Simulation summary

## H-terminated Si(111) (one H per surface Si atom), etch step (*Si)Si(OH)3 + HCl(g) → *SiH + SiCl(OH)3(g) (HCl breaking the last Si-Si back bond), A_cell = 1.15 nm²
HSE06-D3(BJ)//r2SCAN+rVV10 results
remark: not checked against measurements
E_ads = E(surface + reactant) − E(surface) − E(reactant): -0.40 eV
reaction energy from separated reactants to separated products: -0.58 eV
energy of reaction from infinitely separated reactants to surface-bound products prior to desorption: -0.94 eV
desorption energy of the gas-phase product: 0.36 eV

## α-quartz SiO2(0001) with 9.7 × 10¹⁴ F atoms/cm², etch step (*O)2SiF2 + CF4(g) → (*O)SiF3 + *OCF3 (CF4 breaking the Si-O back bond), A_cell = 1.44 nm²
rev-vdW-DF2//r2SCAN+rVV10 results
remark: not checked against measurements
E_ads = E(surface + reactant) − E(surface) − E(reactant): -0.15 eV
ΔE (separated reactants → product): 1.64 eV
energy change on forming the product from the separated reactants at the most favourable site identified: 1.21 eV